{"compound": "Rb2S3 (1 0 0)", "space_group": "Cmc21, no. 36", "system": "15.1 Å thick layer", "method": "DFT-PBE", "electron affinity [eV]": 3.09}
{"compound": "ordered Sn0.5Ge0.5O2 (0 1 0)", "space_group": "P21/c, no. 14", "system": "7.5 Å thick layer", "method": "PBE0@PBE", "electron affinity [eV]": 6.00}
{"compound": "sinoite (Si2N2O)", "system": "(1 1 0) slab, 9.4 Å thick layer", "method": "DFT-r2SCAN", "electron affinity [eV]": 2.69}
{"compound": "wurtzite Si0.5Ge0.5 (11-20)", "system": "5.9 Å slab, dangling bonds saturated with H", "method": "DFT-PBEsol", "electron affinity [eV]": 2.99}
{"compound": "HfSiC2 (11-20)", "space_group": "R3m, no. 160", "system": "8.2 Å thick layer", "method": "DFT-PBEsol", "electron affinity [eV]": 3.11}
{"compound": "ordered AlP0.75As0.25 (0 1 0)", "space_group": "Cm, no. 8", "system": "7.8 Å thick layer", "method": "PBE0@PBE", "electron affinity [eV]": 3.80}
{"compound": "γ-SnF2 (0 0 1)", "space_group": "P41212, no. 92", "system": "8.2 Å thick layer", "method": "HSE06@PBE", "electron affinity [eV]": 1.85}
{"compound": "HfZrO4", "space_group": "Pmmn", "system": "(100) surface, 5.4 Å film", "method": "rev-vdW-DF2", "electron affinity [eV]": 2.49}
{"compound": "CdI2-type PtSe2", "system": "nanosheet, 1-layer", "method": "vdW-DF-cx", "electron affinity [eV]": 4.45}
{"compound": "cubic BAs (1 1 0)", "space_group": "F-43m, no. 216", "system": "6.8 Å thick layer", "method": "PBEsol+D3", "electron affinity [eV]": 4.70}
{"compound": "FeTaO4 (0 0 1)", "space_group": "P21/c, no. 14", "system": "5.1 Å thick layer", "method": "DFT-PBEsol", "remark": "not the ground state", "electron affinity [eV]": 5.80}
{"compound": "Li4CdP2", "space_group": "R-3m", "system": "(11-20) surface, 6.6 Å film", "method": "BLYP", "electron affinity [eV]": 2.69}